Computed values

compound  space group  case  method  remark  result
PdAl  P213  -  GGA-PBEsol  not checked against measurements  λ 0.195; transport EPC constant λ$_{tr}$ 0.199; Allen-Dynes logarithmic average phonon frequency 20.7 meV
isolated Ar⁰–Tl⁰ atom pair  -  Φ = V/V$_{C}$, with V$_{C}$ the bare-nucleus Coulomb repulsion, lowest electronic state found  scalar-relativistic r²SCAN  not checked against measurements  φ(r = 0.7 Å) 0.0232; φ(r = 0.8 Å) 0.0161; φ(r = 0.9 Å) 0.0114
gaseous SnH(SiH3)  -  name: hydrido(silyl)tin  r²SCAN-D4//ωB97X-D3(BJ)  not checked against measurements  vertical ionization energy 8.32 eV; adiabatic ionization potential with rearrangement of the cation 7.38 eV; vertical electron affinity EA_v 1.63 eV; EA_adiab 1.75 eV; VDE (anion) 1.79 eV
SiO$_{2}$ on Si$_{0.75}$Ge$_{0.25}$(001) strained to the silicon lattice  -  Si dangling bond (backed by two Si and one Ge, a model of the Pb1 centre) near the interface, 1.0 Å into the Si0.75Ge0.25 from interface 1, total charge -1, reaction: Si-H + H in a bond of the channel → bare Si + H2  r²SCAN  one path at one site in one model; the bonds that change differ from those named; the reactants have a lower arrangement; the products have a lower arrangement; the same calculation in HSE06 missed its lab check  energy of reaction (final minus initial state) 0.15 eV
bare Mo(110)  -  bis(2,4-dimethylpentadienyl)ruthenium adsorbed, 1.12 nm² cell  transition-state theory on rev-vdW-DF2//r²SCAN+rVV10  this method missed its lab check on desorption; the adsorbed molecule has a nearly broken bond  Arrhenius desorption activation energy of the intact molecule at 250 °C 4.46 eV; log10 of the first-order rate constant for molecular desorption in s⁻¹ at 150 °C -32.7; log10 of the first-order rate constant for molecular desorption in s⁻¹ at 250 °C -22.5; log10 of the first-order rate constant for molecular desorption in s⁻¹ at 350 °C -15.6; log10 of the first-order rate constant for molecular desorption in s⁻¹ at 450 °C -10.7
ZrN  Fm-3m  randomly placed Al atoms on Zr sites, 2.9 per 100 lattice sites, or 6% of the Zr sites  GGA-PBEsol  -  root-mean-square displacement of atoms from their ideal lattice positions 0.06 angstrom; largest principal strain against the perfect crystal at equal volume (in any cell, uncertain by up to 2 points) 0.2 %
low-density amorphous InGaZnO$_{4}$ (4.75 g/cm³)  -  O atom (of a hydroxyl; neighbours Ga at 1.92 Å (which has 4 O), Ga at 1.96 Å (4 O); H at 0.967 Å; 0.97 Å from the defect) at an O vacancy holding two H (charge +2; as one H on metal and a hydroxyl; the missing O was bonded to 2 In and 1 Ga; nearest metals Ga at 1.7 Å, In at 2.0 Å, In at 2.4 Å, Ga at 3.3 Å and Zn at 3.8 Å)  LAK on r²SCAN geometries  such values missed their lab check; a learned potential made the glass  electric quadrupole coupling constant C_Q of the O-17 nucleus 7.86 MHz; EFG tensor asymmetry 0.76
alpha-quartz silica  -  hydrogen–vacancy defect pair (H$_{i}$–V$_{Si}$), charge -1, atom: O with 1 Si at 1.56 Å, 1.4 Å from the defect  r²SCAN ΔSCF  such values missed their lab check  binding-energy shift of the O 1s photoemission peak from its position in the defect-free material -3.89 eV; initial-state component of the oxygen 1s XPS chemical shift, referenced to the defect-free host -3.35 eV; final-state relaxation contribution to the O 1s BE shift from the perfect-lattice value -0.54 eV